RPBE run on h-BN (P63/mmc), C on B's site next to C on B's site, at the measured lattice, charge +1, C2v symmetry finished: mean distance from C to 3 N neighbours (for the other of the defect's two C) = 1.395 Å, mean distance from C to 3 N neighbours (for one of the defect's two C) = 1.396 Å